Calculated properties

* bare TiO₂(110) in the rutile structure, ordered monolayer of the carboxylic acid C13H10O2 (R-COOH → RCOO* + H*, R = biphenyl-4-yl, H* on a surface anion): optB88-vdW on rev-vdW-DF2 geometries (remark: this kind of calculation missed its lab check; sensitive to the slab's thickness; at one density or more, not every molecule is bonded to the surface; at one density or more, protons moved, so the layer isn't quite the equation's product) packing density with the lowest energy per molecule (out of 2.61, 3.49 and 5.23) 2.61 molecules/nm²
* pristine Al(111), ordered monolayer of the carboxylic acid C12H24O3 (R-COOH → RCOO* + ½ H2, R = 11-hydroxyundecyl): optB88-vdW on rev-vdW-DF2 geometries (remark: this kind of calculation missed its lab check) packing density with the lowest energy per molecule (out of 3.63, 4.15 and 4.84) 4.84 molecules/nm²
* pristine Ag(111), ordered monolayer of the phosphonic acid C12H11O3P (R-PO(OH)2 → RPO3H* + ½ H2, R = biphenyl-4-yl): rev-vdW-DF2 (remark: this kind of calculation missed its lab check) packing density with the lowest energy per molecule (out of 3.47, 3.97 and 4.63) 4.63 molecules/nm²
* Ge(111), with one H on each top Ge atom, ordered monolayer of the alkene C8H8 (Ge-H* + R-CH=CH2 → Ge-CH2CH2R*, R = phenyl): BEEF-vdW on rev-vdW-DF2 geometries (remark: this kind of calculation missed its lab check) packing density with the lowest energy per molecule (out of 3.61 and 4.81) 3.61 molecules/nm²
* bare GeO₂(110) in the rutile structure, ordered monolayer of the sulfonic acid C12H26O3S (R-SO3H → RSO3* + H*, R = dodecyl, H* on a surface anion): r²SCAN+rVV10 on rev-vdW-DF2 geometries (remark: this kind of calculation missed its lab check; sensitive to the slab's thickness; at one density or more, not every molecule is bonded to the surface) packing density with the lowest energy per molecule (out of 2.8, 3.74 and 4.2) 2.80 molecules/nm²
* adsorbate-free AlN(101̄0), ordered monolayer of the carboxylic acid C13H26O2 (R-COOH → RCOO* + H*, R = dodecyl, H* on a surface anion): BEEF-vdW on rev-vdW-DF2 geometries (remark: this kind of calculation missed its lab check) packing density with the lowest energy per molecule (out of 2.59, 3.24 and 4.32) 3.24 molecules/nm²
* bare Nb(110), ordered monolayer of the amine C8H19N (R-NH2 → RNH2*, R = octyl): optB88-vdW on rev-vdW-DF2 geometries (remark: this kind of calculation missed its lab check) packing density with the lowest energy per molecule (out of 3.72, 4.34 and 5.21) 3.72 molecules/nm²
* bare α-Al2O3(1-102), ordered monolayer of the phosphonic acid C12H27O3P (R-PO(OH)2 → RPO3H* + H*, R = dodecyl, H* on a surface anion): r²SCAN+rVV10 on rev-vdW-DF2 geometries (remark: this kind of calculation missed its lab check; at one density or more, protons moved, so the layer isn't quite the equation's product) packing density with the lowest energy per molecule (out of 2.74 and 4.11) 4.11 molecules/nm²
* bare TiN(100), ordered monolayer of the sulfonic acid C4H10O3S (R-SO3H → RSO3* + ½ H2, R = butyl): rev-vdW-DF2 (remark: this kind of calculation missed its lab check) packing density with the lowest energy per molecule (out of 3.2, 3.74 and 4.48) 3.20 molecules/nm²
* adsorbate-free RuAl(110), ordered monolayer of the sulfonic acid C4H10O3S (R-SO3H → RSO3* + ½ H2, R = butyl): rev-vdW-DF2 (remark: this kind of calculation missed its lab check; r2SCAN+rVV10's magnetism here may be an artefact) packing density with the lowest energy per molecule (out of 3.19 and 3.99) 3.19 molecules/nm²
* bare m-ZrO₂(1̄11) surface, ordered monolayer of the carboxylic acid C12H25NO2 (R-COOH → RCOO* + H*, R = 11-aminoundecyl, H* on a surface anion): r²SCAN+rVV10 on rev-vdW-DF2 geometries (remark: this kind of calculation missed its lab check) packing density with the lowest energy per molecule (out of 2.25 and 4.51) 2.25 molecules/nm²
* pristine Rh(111), ordered monolayer of the phosphonic acid C4H11O3P (R-PO(OH)2 → RPO3H* + ½ H2, R = butyl): rev-vdW-DF2 (remark: this kind of calculation missed its lab check) packing density with the lowest energy per molecule (out of 3.22, 4.02 and 4.6) 3.22 molecules/nm²
* pristine Ni(111), ordered monolayer of the carboxylic acid C11H5F17O2 (R-COOH → RCOO* + ½ H2, R = 1H,1H,2H,2H-perfluorodecyl): r²SCAN+rVV10 on rev-vdW-DF2 geometries (remark: this kind of calculation missed its lab check) packing density with the lowest energy per molecule (out of 2.4, 2.75 and 3.21) 3.21 molecules/nm²
* bare ZrN(100), ordered monolayer of the amine C12H27N (R-NH2 → RNH2*, R = dodecyl): optB88-vdW on rev-vdW-DF2 geometries (remark: this kind of calculation missed its lab check) packing density with the lowest energy per molecule (out of 3.18, 3.82 and 4.77) 3.18 molecules/nm²
* bare Cu(110), ordered monolayer of the carboxylic acid C7H6O2 (R-COOH → RCOO* + ½ H2, R = phenyl): rev-vdW-DF2 (remark: this kind of calculation missed its lab check) packing density with the lowest energy per molecule (out of 3.19, 3.72 and 4.46) 4.46 molecules/nm²
* bare NiAl(110), ordered monolayer of the carboxylic acid C12H22O2 (R-COOH → RCOO* + ½ H2, R = undec-10-enyl): rev-vdW-DF2 (remark: this kind of calculation missed its lab check) packing density with the lowest energy per molecule (out of 3.46 and 4.33) 4.33 molecules/nm²
* pristine Ti(0001), ordered monolayer of the amine C4H11N (R-NH2 → RNH2*, R = butyl): r²SCAN+rVV10 on rev-vdW-DF2 geometries (remark: this kind of calculation missed its lab check; r2SCAN+rVV10's magnetism here may be an artefact; at one density or more, without spin, though the layer may be magnetic) packing density with the lowest energy per molecule (out of 3.85, 4.49 and 5.39) 3.85 molecules/nm²
* pristine Ru(101̄0), ordered monolayer of the amine C12H27N (R-NH2 → RNH2*, R = dodecyl): rev-vdW-DF2 (remark: this kind of calculation missed its lab check) packing density with the lowest energy per molecule (out of 3.49 and 4.36) 3.49 molecules/nm²
* adsorbate-free GaN(101̄0), ordered monolayer of the alcohol C10H5F17O (R-OH → RO* + H*, R = 1H,1H,2H,2H-perfluorodecyl, H* on a surface anion): BEEF-vdW on rev-vdW-DF2 geometries (remark: this kind of calculation missed its lab check) packing density with the lowest energy per molecule (out of 2.03, 2.43 and 3.04) 3.04 molecules/nm²
* bare tetragonal SrTiO3(001), TiO2-ended, ordered monolayer of the sulfonic acid C18H38O3S (R-SO3H → RSO3* + H*, R = octadecyl, H* on a surface anion): BEEF-vdW on rev-vdW-DF2 geometries (remark: this kind of calculation missed its lab check) packing density with the lowest energy per molecule (out of 2.2, 3.3 and 4.95) 3.30 molecules/nm²
* unpassivated (010) face of β-Ga₂O₃, ordered monolayer of the phosphonic acid C4H11O3P (R-PO(OH)2 → RPO3H* + H*, R = butyl, H* on a surface anion): BEEF-vdW on rev-vdW-DF2 geometries (remark: this kind of calculation missed its lab check; at one density or more, protons moved, so the layer isn't quite the equation's product; at one density or more, includes a rearrangement of the surface) packing density with the lowest energy per molecule (out of 1.46, 2.91 and 4.37) 1.46 molecules/nm²
* pristine (0001) surface of hexagonal La₂O₃, ordered monolayer of C6H6O (R-OH → RO* + H*, R = phenyl, H* on a surface anion): r²SCAN+rVV10 on rev-vdW-DF2 geometries (remark: this kind of calculation missed its lab check; at one density or more, includes a rearrangement of the surface) packing density with the lowest energy per molecule (out of 2.99, 3.74 and 4.99) 3.74 molecules/nm²
* pristine Ta(110), ordered monolayer of the phosphonic acid C2H7O3P (R-PO(OH)2 → RPO3H* + ½ H2, R = ethyl): optB88-vdW on rev-vdW-DF2 geometries (remark: this kind of calculation missed its lab check) packing density with the lowest energy per molecule (out of 3.72, 4.35 and 5.21) 4.35 molecules/nm²
* pristine Pd(111), ordered monolayer of the amine C18H39N (R-NH2 → RNH2*, R = octadecyl): r²SCAN+rVV10 on rev-vdW-DF2 geometries (remark: this kind of calculation missed its lab check; r2SCAN+rVV10's magnetism here may be an artefact) packing density with the lowest energy per molecule (out of 3.81, 4.36 and 5.09) 3.81 molecules/nm²
* (110)-oriented silicon passivated with one hydrogen atom on each topmost atom, ordered monolayer of the alkyne C12H5F17 (Si-H* + R-C≡CH → Si-CH=CHR*, R = 1H,1H,2H,2H-perfluorodecyl): rev-vdW-DF2 (remark: this kind of calculation missed its lab check) packing density with the lowest energy per molecule (out of 2.39 and 3.19) 2.39 molecules/nm²
* pristine Pt(111), ordered monolayer of the thiol C11H25NS (R-SH → RS* + ½ H2, R = 11-aminoundecyl): optB88-vdW on rev-vdW-DF2 geometries (remark: this kind of calculation missed its lab check) packing density with the lowest energy per molecule (out of 3.75, 4.28 and 5) 3.75 molecules/nm²
* pristine Re(0001), ordered monolayer of the carboxylic acid C19H38O2 (R-COOH → RCOO* + ½ H2, R = octadecyl): BEEF-vdW on rev-vdW-DF2 geometries (remark: this kind of calculation missed its lab check) packing density with the lowest energy per molecule (out of 3.81, 4.36 and 5.08) 3.81 molecules/nm²
* adsorbate-free RuO₂(110), ordered monolayer of the carboxylic acid C7H6O2 (R-COOH → RCOO* + H*, R = phenyl, H* on a surface anion): optB88-vdW on rev-vdW-DF2 geometries (remark: this kind of calculation missed its lab check; r2SCAN+rVV10's magnetism here may be an artefact; at one density or more, not every molecule is bonded to the surface; at one density or more, protons moved, so the layer isn't quite the equation's product; at one density or more, without spin, though the layer may be magnetic) packing density with the lowest energy per molecule (out of 2.55, 3.4 and 5.1) 2.55 molecules/nm²